Calculated properties

formula & space group & theory & valence-band spin-splitting energy [meV] & valence-band spin-splitting coefficient α [eV Å] & conduction band spin-splitting energy [meV] & coefficient α of the linear-in-k spin splitting in the conduction band [eV Å] \\
\hline
Zn$_{2}$Sn$_{2}$Sb$_{3}$P & C2 & r²SCAN + SOC & 54 & 3.2 & 34 & 2.6 \\